DFT results

compound & space group & case & theory & result & experimental value \\
\hline
PbSb$_2$S$_4$ & R$\bar{3}$m, no. 166 & - & r2SCAN+rVV10 & single-crystal elastic constant C13 22.35 GPa; single-crystal elastic constant C33 44.48 GPa; single-crystal elastic constant C44 21.97 GPa; ν (Hill average) 0.252 & - \\
NaGeP & R3m, no. 160 & - & GGA-PBEsol & effective mass of electrons 0.27 mₑ & - \\
ZnGaSnBi3 & Imm2 & +4.5% shear strain between [001] and [100] & r²SCAN & nearest-neighbor distance averaged over all atoms 2.760 angstrom; minimum first-shell coordination distance d$_{min}$ of Zn 2.699 angstrom; maximum distance from Zn to its first-shell neighbors 2.741 angstrom & - \\
hexagonal graphite (carbon) & - & uniaxially strained by +0.75% along [1$\bar{1}$00] & rVV10 & calculated energy band gap 0.00 eV & unstrained C (graphite, P63/mmc): band gap 0.0 eV (0 K) \\